Calculated properties

Mg₂GeO₄ (magnesium orthogermanate) (Imma, No. 74), no spin
functional: r²SCAN
E_f: -2.56 eV/atom

Cu₂VO₅ (P1̄, No. 2)
functional: HSE06
E_f: -1.34 eV/atom

Ni₂InSb₃ (Imm2, No. 44)
functional: r2SCAN+rVV10
E_f: -0.19 eV/atom

FeSb₃O₆ (Cc, No. 9)
functional: r2SCAN+U+rVV10
E_f: -1.49 eV/atom

MnRu₃As₈ (P2/m, No. 10)
functional: r²SCAN
E_f: -0.39 eV/atom

MgCoTe₃ (Pmn2₁, No. 31)
functional: r2SCAN+rVV10
E_f: -0.47 eV/atom

ScPtZn₂ (Pmmn, No. 59)
functional: r²SCAN
E_f: -0.76 eV/atom

InMoN₂ (P3̄1m, No. 162)
functional: r²SCAN
E_f: -0.30 eV/atom

Zn₃BN₃ (R3m, No. 160)
functional: r²SCAN
E_f: -0.28 eV/atom

Li2CoO2 (P42/nmc)
functional: r2SCAN+U
E_f: -1.71 eV/atom

ScPtGe₂As₅ (P3m1, No. 156)
functional: r2SCAN+rVV10
E_f: -0.36 eV/atom

ScTi3O6 (C2)
functional: r2SCAN+U
E_f: -3.33 eV/atom

Ta₂Ir₅Si (Pbam, No. 55)
functional: r²SCAN
E_f: -0.64 eV/atom

LaTaReO₆ (P4̄n2, No. 118)
functional: r²SCAN
E_f: -2.75 eV/atom

Ti₅Fe₄Ru (P4/m, No. 83)
functional: r²SCAN
E_f: -0.34 eV/atom

TiV2O5 (P-1)
functional: r2SCAN+U
E_f: -2.78 eV/atom

Lu2HgSiO6 (P21/c)
functional: r2SCAN+rVV10
E_f: -3.01 eV/atom

V6Si2AsSe6 (P1)
functional: r²SCAN
E_f: -0.59 eV/atom

Ba₃FeTiN₄ (P4̄2m, No. 111)
functional: r²SCAN
E_f: -0.78 eV/atom

SrCuAsF7 (P21/m)
functional: r²SCAN
E_f: -2.70 eV/atom

Ir₂PdGe (P4/mmm, No. 123)
functional: r²SCAN
E_f: -0.01 eV/atom

AgNOF4 (P4/ncc)
functional: r²SCAN
E_f: -0.93 eV/atom

Nb33B6N14 (P321)
functional: r²SCAN
E_f: -0.97 eV/atom

In₂W₂O₇ (C2/c, No. 15)
functional: HSE06
E_f: -1.76 eV/atom

Nb₃N₄ (C2/m, No. 12)
functional: r²SCAN
E_f: -1.20 eV/atom

MnCoIrSi (C2, No. 5)
functional: r²SCAN
E_f: -0.34 eV/atom

BaCu₃O₄ (P4/mmm, No. 123)
functional: r2SCAN+U
E_f: -1.34 eV/atom

Sn₃Se₅ (R3̄m, No. 166)
functional: r2SCAN+rVV10
E_f: -0.43 eV/atom

MnNbO₄ (I4₁md, No. 109)
functional: r2SCAN+U
E_f: -2.57 eV/atom

ReMnGe2 (P21)
functional: r²SCAN
E_f: -0.01 eV/atom

La₂CdS₄ (I4̄2d, No. 122)
functional: r²SCAN
E_f: -1.95 eV/atom

Lu₂CdS₄ (I4̄2d, No. 122)
functional: r²SCAN
E_f: -1.84 eV/atom